Simulation summary

AuCoAs2 (space group P-3m1), (11-20) surface, 3.8 Å film by DFT (PBE) => E_surf 0.39 J/m²
FeB-type HfSi (space group Pnma), (001) surface, 10.5 Å film by PET-OMAD-S (machine-learned potential) => E_surf 2.33 J/m²
InBP₂ (space group R3m, #160), (112̄0) surface plane, 7.4 Å thick film by rSCAN (remark: doubtful: it includes the strain energy of another functional's geometry) => E_surf 0.24 J/m²
zincblende AlSb, (110) surface plane, 17.4 Å thick film by SCAN (remark: doubtful: it includes the strain energy of another functional's geometry) => E_surf 0.69 J/m²
In₅AlN₆ (space group P31m, #157), (101̄0) surface plane, 15.6 Å thick film by DFT (PBEsol) => E_surf 1.49 J/m²
Sr₂OS (space group R3̄m, #166), (112̄0) surface plane, 5.9 Å thick film by DFT (PBE) => E_surf 0.89 J/m²
ordered PbS₀.₈Se₀.₂ (space group Immm, #71), (100) surface plane, 8.6 Å thick film by AM05 (remark: doubtful: it includes the strain energy of another functional's geometry) => E_surf 0.30 J/m²
Ta₂Nb₃CN₄ (space group I4/mmm, #139), (110) surface plane, 4.4 Å thick film by PET-OMat-S (machine-learned potential) => E_surf 1.06 J/m²